{"compound": "RhCo2", "space_group": "Fd-3m", "method": "HSE06", "electronic DOS in a window of about ±0.4 eV centered on the Fermi energy [states/eV per atom]": 0.404, "spin polarisation near the Fermi level [%]": -48.18, "maximum atom-resolved spin moment [μB]": 2.217}
{"compound": "MoPt2W", "space_group": "Pm", "system": "substitutional Ta impurity at the Mo site (Ta_Mo) (next to 2 Mo, 8 Pt and 2 W), substituted fraction x = 1/8", "method": "PBEsol", "electronic DOS in a window of about ±0.4 eV centered on the Fermi energy [states/eV per atom]": 0.771}
{"compound": "AgAlCu2", "space_group": "Pm", "system": "substitutional Au impurity at the Ag site (Au_Ag) (next to 2 Ag, 5 Al and 5 Cu), 12.5% Au substitution", "method": "r²SCAN", "electronic DOS in a window of about ±0.4 eV centered on the Fermi energy [states/eV per atom]": 0.265}
{"compound": "alpha-Ti", "space_group": "P63/mmc", "system": "Ni substituting for Ti, 1 in 36", "method": "r²SCAN+rVV10", "electronic DOS in a window of about ±0.4 eV centered on the Fermi energy [states/eV per atom]": 1.145}
{"compound": "AuIn3Mg12", "space_group": "P4/mmm", "system": "substitutional Pb impurity at the In site (Pb_In) (site 1 of 2), substituted fraction x = 1/6", "method": "r²SCAN+SOC", "electronic DOS in a window of about ±0.4 eV centered on the Fermi energy [states/eV per atom]": 0.390}
{"compound": "HfNi2Si2", "space_group": "P4/nmm", "system": "neutral Ni vacancy (V_Ni) (5-fold site), 40-site supercell", "method": "PBEsol", "electronic DOS in a window of about ±0.4 eV centered on the Fermi energy [states/eV per atom]": 0.486}
{"compound": "C2MgZr3", "space_group": "P6_3/mmc", "system": "neutral Mg on the Zr site (Mg_Zr) (6-fold site), 36-site supercell", "method": "r²SCAN", "electronic DOS in a window of about ±0.4 eV centered on the Fermi energy [states/eV per atom]": 0.547}
{"compound": "AlCo2Ir2Ti2Zn", "space_group": "P-4m2", "method": "optPBE-vdW", "electronic DOS in a window of about ±0.4 eV centered on the Fermi energy [states/eV per atom]": 0.449, "spin polarisation near the Fermi level [%]": 43.33, "maximum atom-resolved spin moment [μB]": 0.590}
{"compound": "Ba8IrO2", "space_group": "P-1", "system": "neutral native O interstitial (O_i), 33-site supercell", "method": "HSE06", "remark": "doubtful: the average over energy may be far from the value at the Fermi level itself, and can even change the other way", "electronic DOS in a window of about ±0.4 eV centered on the Fermi energy [states/eV per atom]": 0.668}
{"compound": "3R-lithium titanium disulfide", "space_group": "R-3m", "system": "substitutional Br impurity at the S site (Br_S), 12.5% Br substitution", "method": "rSCAN", "electronic DOS in a window of about ±0.4 eV centered on the Fermi energy [states/eV per atom]": 0.537}
{"compound": "Bi2Hf3Pd3Sb", "space_group": "P-6", "method": "r²SCAN", "electronic DOS in a window of about ±0.4 eV centered on the Fermi energy [states/eV per atom]": 0.600}
{"compound": "Ag5Ir8Rh", "space_group": "Amm2", "method": "LDA", "electronic DOS in a window of about ±0.4 eV centered on the Fermi energy [states/eV per atom]": 0.921}
{"compound": "Ca3Ni7Si2", "space_group": "R-3m", "method": "optB86b-vdW", "electronic DOS in a window of about ±0.4 eV centered on the Fermi energy [states/eV per atom]": 0.561}
{"compound": "CGaNbTi", "space_group": "P-6m2", "system": "neutral native C interstitial (C_i), 32-site supercell", "method": "optB88-vdW", "electronic DOS in a window of about ±0.4 eV centered on the Fermi energy [states/eV per atom]": 0.344}
{"compound": "Fe3O4", "space_group": "Cmcm", "system": "Os substituting for Fe (site 1 of 2), 1 in 18", "method": "r²SCAN", "remark": "not the ground state; doubtful: the average over energy may be far from the value at the Fermi level itself, and can even change the other way", "electronic DOS in a window of about ±0.4 eV centered on the Fermi energy [states/eV per atom]": 0.335}
{"compound": "Y4SnPTe2", "space_group": "P2/m", "system": "neutral Sn vacancy, 32-atom cell", "method": "LDA", "electronic DOS in a window of about ±0.4 eV centered on the Fermi energy [states/eV per atom]": 0.402}
{"compound": "Ga2NiY", "space_group": "Cmcm", "method": "r²SCAN+rVV10", "electronic DOS in a window of about ±0.4 eV centered on the Fermi energy [states/eV per atom]": 0.389}
{"compound": "Al5LaNi2", "space_group": "Immm", "system": "substitutional Zn impurity at the Ni site (Zn_Ni), substituted fraction x = 1/8", "method": "HSE06", "electronic DOS in a window of about ±0.4 eV centered on the Fermi energy [states/eV per atom]": 0.267}
{"compound": "As3Ca4La2O2", "space_group": "I4/mmm", "method": "HSE06", "electronic DOS in a window of about ±0.4 eV centered on the Fermi energy [states/eV per atom]": 0.204}
{"compound": "CoSiV", "space_group": "P-62m", "system": "neutral Si vacancy (Vac_Si) (next to 3 Co and 6 V), 27-site supercell", "method": "HISS", "electronic DOS in a window of about ±0.4 eV centered on the Fermi energy [states/eV per atom]": 0.159, "spin polarisation near the Fermi level [%]": 35.00, "net spin magnetic moment per cell [μB]": 26.01, "maximum atom-resolved spin moment [μB]": 1.729}
{"compound": "Ag3PdSc4", "space_group": "P4/mmm", "method": "MS-B86bl", "electronic DOS in a window of about ±0.4 eV centered on the Fermi energy [states/eV per atom]": 0.768}
{"compound": "beta-gallium monotelluride", "system": "substitutional Ta impurity at the Te site (Ta_Te), substituted fraction x = 1/16", "method": "rVV10", "electronic DOS in a window of about ±0.4 eV centered on the Fermi energy [states/eV per atom]": 0.228}
{"compound": "scandium monogermanide", "space_group": "Pnma", "system": "substitutional Pb impurity at the Ge site (Pb_Ge), 12.5% Pb substitution", "method": "HISS", "electronic DOS in a window of about ±0.4 eV centered on the Fermi energy [states/eV per atom]": 0.353}
{"compound": "Heusler Co2FeGe", "space_group": "Fm-3m", "method": "PBEsol", "electronic DOS in a window of about ±0.4 eV centered on the Fermi energy [states/eV per atom]": 1.117, "maximum atom-resolved spin moment [μB]": 2.758}
{"compound": "CSi5", "space_group": "P2/m", "system": "substitutional Ga impurity at the Si site (Ga_Si) (site 3 of 5), substituted fraction x = 1/20", "method": "r²SCAN+SOC", "electronic DOS in a window of about ±0.4 eV centered on the Fermi energy [states/eV per atom]": 0.144}
{"compound": "AsAu5Mg", "space_group": "P4/mmm", "system": "substitutional Ni impurity at the Au site (Ni_Au) (10-fold site), substituted fraction x = 1/20", "method": "r²SCAN+rVV10", "electronic DOS in a window of about ±0.4 eV centered on the Fermi energy [states/eV per atom]": 0.351}
{"compound": "Au3Sr7", "space_group": "P6_3mc", "system": "neutral Sr vacancy (V_Sr) (site 3 of 3), 40-site supercell", "method": "HSE06", "electronic DOS in a window of about ±0.4 eV centered on the Fermi energy [states/eV per atom]": 0.634}
{"compound": "Ca3Mg2Ag", "space_group": "P4/mmm", "system": "Zn substituting for Mg, 1 in 8", "method": "HSE06", "electronic DOS in a window of about ±0.4 eV centered on the Fermi energy [states/eV per atom]": 0.629}
{"compound": "Cu2Ti", "space_group": "Fd-3m", "method": "v2-sregTM", "electronic DOS in a window of about ±0.4 eV centered on the Fermi energy [states/eV per atom]": 1.055, "spin polarisation near the Fermi level [%]": 31.59, "maximum atom-resolved spin moment [μB]": 1.095}
{"compound": "Cu4InSc", "space_group": "F-43m", "system": "substitutional Ni impurity at the Cu site (Ni_Cu), substituted fraction x = 1/16", "method": "r²SCAN+rVV10", "electronic DOS in a window of about ±0.4 eV centered on the Fermi energy [states/eV per atom]": 0.364}
{"compound": "WMoGe2Si2", "space_group": "Amm2", "system": "neutral Ge-on-Si antisite (next to 3 Ge, 3 Mo, 2 Si and 2 W), 36-atom cell", "method": "AM05", "electronic DOS in a window of about ±0.4 eV centered on the Fermi energy [states/eV per atom]": 0.188}
{"compound": "Se3Te4Y8Zn", "space_group": "R-3m", "system": "neutral Te vacancy (V_Te) (site 1 of 2), 32-site supercell", "method": "HSE06", "electronic DOS in a window of about ±0.4 eV centered on the Fermi energy [states/eV per atom]": 0.401}